Simulation summary

## W₄S₃Se₅ (space group P3m1), neutral tungsten vacancy (site 2 of 4), 36-atom cell
PBE+D3(BJ) results
average outward movement of the atoms coordinating the defect site: -0.013 Å
displacement d_max of the most displaced host atom: 0.116 Å

## Mn₂PtNi₅ (space group P4/mmm), neutral nickel vacancy (next to 4 Mn and 8 Ni), 32-atom cell
PBEsol results
average outward movement of the atoms coordinating the defect site: -0.018 Å
displacement d_max of the most displaced host atom: 0.043 Å

## InGa3Al2N6 (space group Cm), neutral N-on-Al antisite (site 1 of 2), 36-atom cell
r2SCAN results
average outward movement of the atoms coordinating the defect site: 0.123 Å
displacement d_max of the most displaced host atom: 0.318 Å

## Ga₂Al₂PAs₃ (space group P4̄m2), neutral antisite aluminum on the arsenic sublattice (next to 2 Al and 2 Ga), under +0.5% of biaxial strain in the (001) plane (on the ordered crystal's own axes), 32-atom cell
PBEsol results
average outward movement of the atoms coordinating the defect site: 0.080 Å
displacement d_max of the most displaced host atom: 0.102 Å

## Zr₃HfO₈ (space group Amm2), neutral zirconium vacancy (site 1 of 2), 24-atom cell
PBEsol results
average outward movement of the atoms coordinating the defect site: 0.055 Å
displacement d_max of the most displaced host atom: 0.303 Å

## YSi₂TaO₈ (space group I4̄m2), neutral silicon vacancy (site 2 of 2), 36-atom cell
PBE results
average outward movement of the atoms coordinating the defect site: 0.134 Å
displacement d_max of the most displaced host atom: 0.162 Å

## W₃MoSe₇Te (space group P3m1), neutral antisite molybdenum on the selenium sublattice (site 5 of 7), 36-atom cell
rev-vdW-DF2 results
average outward movement of the atoms coordinating the defect site: -0.161 Å
displacement d_max of the most displaced host atom: 0.162 Å

## Ge2Sb2Te5 (space group Cm), neutral Sb-on-Ge antisite (site 1 of 2), 36-atom cell
PBE results
average outward movement of the atoms coordinating the defect site: 0.057 Å
displacement d_max of the most displaced host atom: 0.176 Å

## GeSi₂ (space group P3̄m1), neutral germanium vacancy, under +1% of biaxial strain in the (0001) plane ({111} on the underlying cubic axes), 24-atom cell
PBEsol results
average outward movement of the atoms coordinating the defect site: -0.222 Å
displacement d_max of the most displaced host atom: 0.450 Å

## TiSnS₄ (space group P2/m), neutral tin vacancy, 24-atom cell
PBE+D3(BJ) results
remark: doubtful: the cell, or its vacuum, may be too small for this result
average outward movement of the atoms coordinating the defect site: -0.151 Å
displacement d_max of the most displaced host atom: 0.929 Å

## HfTiGa4 (space group I-4m2), neutral Ga vacancy (next to 6 Ga, 4 Hf and 2 Ti), 24-atom cell
PBE results
average outward movement of the atoms coordinating the defect site: -0.046 Å
displacement d_max of the most displaced host atom: 0.158 Å

## PtNiTe₂ (space group R3m), neutral platinum vacancy, 28-atom cell
PBEsol results
average outward movement of the atoms coordinating the defect site: -0.550 Å
displacement d_max of the most displaced host atom: 0.702 Å

## SnSi₅Ge₆ (space group P3m1), neutral germanium vacancy (site 4 of 6), 36-atom cell
PBE results
average outward movement of the atoms coordinating the defect site: -0.625 Å
displacement d_max of the most displaced host atom: 2.088 Å

## TaWMo2N4 (space group P3m1), neutral Mo-on-W antisite, 32-atom cell
PBEsol results
average outward movement of the atoms coordinating the defect site: 0.008 Å
displacement d_max of the most displaced host atom: 0.015 Å

## Ba₂SrTi₃O₉ (space group Pmm2), neutral oxygen vacancy (site 5 of 6), 30-atom cell
PBE results
average outward movement of the atoms coordinating the defect site: 0.108 Å
displacement d_max of the most displaced host atom: 0.123 Å

## In₃As₂Sb (space group Pm), neutral antisite antimony on the indium sublattice (site 1 of 6), 24-atom cell
PBE results
average outward movement of the atoms coordinating the defect site: 0.091 Å
displacement d_max of the most displaced host atom: 0.161 Å